Computed values

At the LAK on r2SCAN geometries level, an O atom (bonded to 3 Ga; 3.22 Å from the defect) at interstitial H (charge -1; as a hydroxyl; nearest metals In at 2.6 Å, Zn at 2.6 Å, Ga at 3.0 Å, Ga at 3.0 Å and Ga at 3.1 Å) in InGaZnO4 (amorphous, low density, 5.24 g/cm³) (remark: such values missed their lab check; a learned potential made the glass; metals trap two of the electrons, and in HSE06 such forms are almost never as stable as charge +1; the sign means little, as η is near 1) shows a quadrupole coupling C_Q of ¹⁷O of 3.44 MHz.